Computed values

compound	case	theory	remark	Gibbs energy rise at 25 °C (between the two points that set ωB97M-V's barrier) [kJ/mol]
Si–Si scission by HCl(aq) in SiH3-SiH3 (Si cluster model)	extra explicit H2O: 3, etchant: 1 mol/L, preassociated, pathway: direct, no adduct	B3LYP-D4/C-PCM	this method missed its lab check	146.5